Simulation summary

r2SCAN+rVV10 run on GaZrSe (Pnma) finished: crystallographic density Dx = 6.91 g/cm^3, energy relative to the most stable decomposition products = 214 meV/atom, cohesive energy per atom = 4.82 eV atom⁻¹, DOS at the Fermi level = 0.39 per eV per atom
r2SCAN+rVV10 run on TlMgGaS4 (I-4) finished: crystallographic density Dx = 4.19 g/cm^3, energy relative to the most stable decomposition products = 97 meV/atom, cohesive energy per atom = 3.62 eV atom⁻¹
DFT (r2SCAN) run on hexagonal NaTaTe2 (P6_3/mmc) finished: crystallographic density Dx = 7.55 g/cm^3, energy relative to the most stable decomposition products = 58 meV/atom, cohesive energy per atom = 4.02 eV atom⁻¹
DFT (r2SCAN) run on rhombohedral LaAgO2 (R-3m) finished: crystallographic density Dx = 5.96 g/cm^3, energy relative to the most stable decomposition products = 22 meV/atom, cohesive energy per atom = 5.48 eV atom⁻¹
DFT (r2SCAN) run on orthorhombic Pt3Cu2Zn (Cmmm) finished: crystallographic density Dx = 15.73 g/cm^3, energy relative to the most stable decomposition products = 4 meV/atom, cohesive energy per atom = 4.72 eV atom⁻¹, DOS at the Fermi level = 0.38 per eV per atom
DFT (r2SCAN) run on tetragonal TmNi2Si2 (I4/mmm) finished: crystallographic density Dx = 7.90 g/cm^3, energy relative to the most stable decomposition products = -57 meV/atom, DOS at the Fermi level = 0.59 per eV per atom
r2SCAN+rVV10 run on trigonal K2SrO2 (P-3m1) finished: crystallographic density Dx = 3.38 g/cm^3, cohesive energy per atom = 3.74 eV atom⁻¹
r2SCAN+U run on rhombohedral LiLa2MnO6 (R-3) finished: crystallographic density Dx = 6.33 g/cm^3, energy relative to the most stable decomposition products = 52 meV/atom, DOS at the Fermi level = 0.51 per eV per atom
DFT (r2SCAN) run on Co4P6N12S (I-43m) finished: crystallographic density Dx = 3.78 g/cm^3, energy relative to the most stable decomposition products = -139 meV/atom, cohesive energy per atom = 4.83 eV atom⁻¹
DFT (r2SCAN) run on trigonal Th2N2S (P-3m1) finished: crystallographic density Dx = 8.96 g/cm^3, energy relative to the most stable decomposition products = -290 meV/atom, cohesive energy per atom = 7.16 eV atom⁻¹ [observed: density = 9.04 g/cm³ (Ce2O2S type, X-ray density, X-ray diffraction)]
r2SCAN+rVV10 run on NaCaAs (Pnma) finished: crystallographic density Dx = 3.17 g/cm^3, energy relative to the most stable decomposition products = -29 meV/atom, cohesive energy per atom = 3.17 eV atom⁻¹
r2SCAN+rVV10 run on Cs2CuHSe2 (C2/m) finished: crystallographic density Dx = 4.02 g/cm^3, energy relative to the most stable decomposition products = 24 meV/atom, cohesive energy per atom = 3.07 eV atom⁻¹
r2SCANh run on triclinic Er4Cu(C2O4)2(HPO3)4(OH)·7H2O (P1) finished: crystallographic density Dx = 3.70 g/cm^3
DFT (r2SCAN) run on orthorhombic Mo2Au6AlC (Pmm2) finished: crystallographic density Dx = 14.87 g/cm^3, energy relative to the most stable decomposition products = 108 meV/atom, cohesive energy per atom = 4.34 eV atom⁻¹, DOS at the Fermi level = 0.40 per eV per atom
DFT (PBEsol) run on monoclinic TlCu5Se3 (P2_1/m) finished: crystallographic density Dx = 7.72 g/cm^3
DFT (r2SCAN) run on rutile magnesium fluoride finished: crystallographic density Dx = 3.18 g/cm^3, energy relative to the most stable decomposition products = -3803 meV/atom, cohesive energy per atom = 4.99 eV atom⁻¹ [observed: density = 3.148 g/cm³ (theoretical density), cohesive energy = 4.91 eV per atom (heats of formation)]
DFT (PBE) run on tetragonal La2Ru2Ag (I4/mmm) finished: crystallographic density Dx = 7.85 g/cm^3, energy relative to the most stable decomposition products = 291 meV/atom, cohesive energy per atom = 4.82 eV atom⁻¹, DOS at the Fermi level = 1.11 per eV per atom
r2SCAN+rVV10 run on orthorhombic Al2TeS2 (Cmc2_1) finished: crystallographic density Dx = 3.23 g/cm^3, energy relative to the most stable decomposition products = 52 meV/atom, cohesive energy per atom = 4.19 eV atom⁻¹
DFT (r2SCAN) run on HoIrPtSi2 (P4/nmm) finished: crystallographic density Dx = 12.16 g/cm^3, energy relative to the most stable decomposition products = -27 meV/atom, DOS at the Fermi level = 0.27 per eV per atom
DFT (r2SCAN) run on V4ZnGe3 (I4/mcm) finished: crystallographic density Dx = 7.09 g/cm^3, energy relative to the most stable decomposition products = 41 meV/atom, cohesive energy per atom = 4.27 eV atom⁻¹, DOS at the Fermi level = 0.38 per eV per atom
DFT (r2SCAN) run on hexagonal LaThN2 (P6_3/mmc) finished: crystallographic density Dx = 9.21 g/cm^3, energy relative to the most stable decomposition products = 27 meV/atom, cohesive energy per atom = 6.53 eV atom⁻¹, DOS at the Fermi level = 0.37 per eV per atom
rev-vdW-DF2 run on AgSnF7 (P-1) finished: crystallographic density Dx = 4.52 g/cm^3, energy relative to the most stable decomposition products = 35 meV/atom
r2SCAN+rVV10 run on Ba3AsO (Cmcm) finished: crystallographic density Dx = 5.49 g/cm^3, cohesive energy per atom = 4.25 eV atom⁻¹, DOS at the Fermi level = 0.216 per eV per atom
r2SCAN+rVV10 run on monoclinic TlYO2(NO3)2 (P2/c) finished: crystallographic density Dx = 5.38 g/cm^3, energy relative to the most stable decomposition products = 49 meV/atom, cohesive energy per atom = 4.44 eV atom⁻¹
r2SCAN+rVV10 run on hexagonal BaZnGeO4 (barium zinc germanate) (P6_3) finished: crystallographic density Dx = 5.19 g/cm^3, energy relative to the most stable decomposition products = 18 meV/atom, cohesive energy per atom = 5.06 eV atom⁻¹
r2SCAN+rVV10 run on trigonal KCl3 (potassium trichloride) (P-3c1) finished: crystallographic density Dx = 2.31 g/cm^3, energy relative to the most stable decomposition products = 17 meV/atom, cohesive energy per atom = 2.48 eV atom⁻¹
DFT (r2SCAN) run on monoclinic NiRhSb3Te (P2_1) finished: crystallographic density Dx = 8.42 g/cm^3, energy relative to the most stable decomposition products = 59 meV/atom, cohesive energy per atom = 3.67 eV atom⁻¹, DOS at the Fermi level = 0.15 per eV per atom
DFT (r2SCAN) run on orthorhombic Ni5Be (Cmmm) finished: crystallographic density Dx = 8.35 g/cm^3, energy relative to the most stable decomposition products = 57 meV/atom, cohesive energy per atom = 4.61 eV atom⁻¹, DOS at the Fermi level = 0.87 per eV per atom
DFT (r2SCAN) run on monoclinic Cu7Zn4S8 (Cm) finished: crystallographic density Dx = 4.87 g/cm^3, energy relative to the most stable decomposition products = 28 meV/atom, cohesive energy per atom = 3.51 eV atom⁻¹, DOS at the Fermi level = 0.19 per eV per atom
r2SCAN+rVV10 run on orthorhombic TlCl3 (thallium(III) chloride) (Cmcm) finished: crystallographic density Dx = 5.06 g/cm^3, energy relative to the most stable decomposition products = 78 meV/atom, cohesive energy per atom = 2.43 eV atom⁻¹ [observed: TlCl3 (C2/m): cohesive energy = 209 kcal/mol (298 K); TlCl3 (monoclinic, C2/m): density = 4.7 g/cm³]
r2SCAN+rVV10 run on tetragonal Ba2InO3Cl (P4/nmm) finished: crystallographic density Dx = 5.90 g/cm^3, energy relative to the most stable decomposition products = -31 meV/atom, cohesive energy per atom = 5.08 eV atom⁻¹
DFT (r2SCAN) run on rhombohedral RaNi12B6 (R-3m) finished: crystallographic density Dx = 8.24 g/cm^3, energy relative to the most stable decomposition products = -8 meV/atom, cohesive energy per atom = 5.25 eV atom⁻¹, DOS at the Fermi level = 0.45 per eV per atom